compound & system & method & remark & quadrupole coupling eQVzz/h of ⁶⁹Ga [MHz] & net spin on the atom (in its Voronoi cell) [electrons] \\
\hline
α-GaN & potassium dopant on a gallium site, charge +1, spin 3/2, about Cs symmetry, nucleus: Ga with 4 N at 1.92 to 1.96 Å, 1.96 Å from the atom with the most spin, mean of 2 alike & PBEsol on HSE06 geometries & a state with opposed spins is lower; the ground state is unsure & 14.6 & -0.001 \\